Calculated properties

With rMS-RPBEl, we obtain for tetragonal Mg5Zr4 [I4/mmm] a computed energy band gap of 0.00 eV.
With r²SCAN+SOC, we obtain for the point defect Sr_Ba in tetragonal BaLaTi2O6 [P4/mmm] (site fraction 1/4) (remark: doubtful: it includes the strain energy of another functional's geometry) a ΔE_sub of -0.08 eV.
With r²SCAN+D3(BJ), we obtain for the (100) face of tetragonal Cs4RhO4 [I4/m] (12.9 Å thick) (remark: not the ground state) a largest on-site spin moment of 1.468 μB.
With r²SCAN, we obtain for LaPdPb [P-62m] a ΔHf of -0.87 eV per atom.
Calculations on triclinic Zr2TaSe6 [P-1] with r²SCAN+D3(BJ) yield a density of states within about 0.4 eV of the Fermi energy of 0.330 states/eV per atom.
Calculations on the (101) face of tetragonal BaZnSe2 [P42/m] (12.8 Å thick) with r²SCAN yield an EA of 3.02 eV.
With HSE, we obtain for monoclinic SiGeC2 [Cm] a mixing enthalpy with respect to P63mc SiC and P63mc GeC of 6.972 meV per atom.
Calculations on the neutral point defect V_In in tetragonal In4N2PAs [P-42m] (32-atom simulation cell, with respect to the elemental phases) with OFR2 (remark: doubtful: it includes the strain energy of another functional's geometry) yield a formation energy of 3.09 eV.
With GGA-PBEsol, we obtain for a neutral Ni vacancy in Co6PtNi2Al3 [C2/m] (24-atom cell) a mean outward relaxation of the nearest neighbours around the defect of -0.008 Å and a largest displacement magnitude among host-lattice atoms of 0.111 Å.
Calculations on the (100) face of tetragonal Hf2Ti2BiSb [I4mm] (7.9 Å thick) with GGA-PBEsol yield an E_surf of 1.66 J/m2.
With PET-OMat-S (machine-learned potential), we obtain for trigonal MgAu2ZnAl [P3m1] a lowest optical-branch frequency at the BZ center (negative for an imaginary mode) of 61.92 cm⁻¹.
With HSE, we obtain for cubic Mg6Sb2N [Fm-3m] a ΔHf of -0.43 eV per atom.
With r²SCAN+SOC, we obtain for the point defect Cd_Ga (site 1 of 3) in trigonal Au4Ga3Sn3 [P3m1] (doped with 16.7% cadmium) a density of states within about 0.4 eV of the Fermi energy of 0.329 states/eV per atom.
With rVV10, we obtain for monoclinic MnAsSe4 [C2/m] a lattice constant a of 11.76 Å, a b-axis length of 3.659 Å, a c-axis lattice parameter of 6.437 Å, a density ρ of 5.409 g/cc, a mean nearest-neighbor separation of 2.518 Å and a β (conventional cell) of 98.76 degrees.
Calculations on Cu4MnTe2Se2 [C2] with PET-OMat-S (machine-learned potential) yield a bulk modulus B0 of 55 GPa.
With LDA, we obtain for triclinic PtPd3Te2Se6 [P1] a computed energy band gap of 0.00 eV.
Calculations on Ti4GaSiC2 [P-6m2] with LDA yield a density of states within about 0.4 eV of the Fermi energy of 0.388 states/eV per atom.
With HISS+SOC, we obtain for trigonal PbVAsO6 [P312] a computed energy band gap of 2.00 eV.
Calculations on the (001) face of tetragonal ZrCoGe [P4/nmm] (12.8 Å thick) with LDA (remark: doubtful: it includes the strain energy of another functional's geometry) yield an E_surf of 1.47 J/m2.
Calculations on the neutral point defect C_i in orthorhombic ZrCu4Al8 [Immm] (supercell of 26 atoms) with HSE yield a density of states within about 0.4 eV of the Fermi energy of 0.252 states/eV per atom.
With r²SCAN, we obtain for orthorhombic CsRb3Br4F4 [Amm2] a conduction-band effective mass of 1.36 m₀.
Experimentally, bulk Ti3Al (P63/mmc) has a band gap of 0 eV (metallic, no gap). Calculations on the (10-11) face of α2-Ti3Al (10.1 Å thick) with GGA-PBEsol yield a computed energy band gap of 0.00 eV.
Calculations on the (100) face of tetragonal CaCoSb2 [P4/nmm] (8.5 Å thick) with HISS yield a computed energy band gap of 0.00 eV.
With HSE, we obtain for the (010) face of monoclinic CsSnF2Br [Cm] (10.7 Å thick) a computed energy band gap of 4.06 eV.
With LDA, we obtain for the point defect Pt_Ni (4-fold site) in tetragonal AuNi5Te8 [I-4m2] (site fraction 1/10) a density of states within about 0.4 eV of the Fermi energy of 0.606 states/eV per atom.
Calculations on the neutral point defect V_Al (site 3 of 3) in tetragonal PtNi5Al6 [P4/mmm] (48-atom simulation cell, with respect to the elemental phases) with HSE (remark: doubtful: it includes the strain energy of another functional's geometry) yield a formation energy of 2.94 eV.
With GGA-PBEsol, we obtain for tetragonal La4Ag3Sn [I4/mmm] a bulk modulus B0 of 57 GPa.
With GGA-PBEsol, we obtain for the (110) face of orthorhombic CaLaNiCu [Amm2] (5.7 Å thick) a computed energy band gap of 0.00 eV.
With r²SCAN, we obtain for the (010) face of monoclinic Zr2Ta3Si4 [P21/c] (3.4 Å thick) a mean nearest-neighbor separation of 2.533 Å, a distance between the top and bottom atomic planes of the slab of 2.629 Å and a minimum distance between any two atoms of 2.354 Å.
Calculations on the neutral point defect V_In in orthorhombic In2GaAl4P7 [Imm2] (supercell of 28 atoms) with PBEsol+SOC yield a largest on-site spin moment of 0.264 μB and a maximum on-site orbital magnetic moment (absolute value) of 0.001 μB.
With GGA-PBEsol, we obtain for tetragonal HfZrSn [P4/nmm] a ΔHf of -0.47 eV per atom.
With r²SCAN+rVV10, we obtain for Co13Au2Ni12 [I4/mmm] (far pair) (remark: doubtful: it includes the strain energy of another functional's geometry) a binding energy Eb of the defect pair (negative for attraction) of -0.260 eV.